{"compound": "the reaction MoHO2I* → MoO2I* + H* on Mo(110)", "method": "RPBE//rev-vdW-DF2", "remark": "this method puts whole depositions too far uphill; a bond is so stretched that an adsorbate may be little more than its pieces", "ΔE of reaction with adsorbates at infinite separation [eV]": -0.26}
{"compound": "the reaction cyclo[C(C(C)(CH3))CCC(CH)CHCH]* + O* → cyclo[C(C(C)(CH3))CCC(C)CHCH]* + OH* on Ru(0001)", "method": "r2SCAN+rVV10//rev-vdW-DF2", "remark": "not checked against measurements", "ΔE of reaction with adsorbates at infinite separation [eV]": 0.70}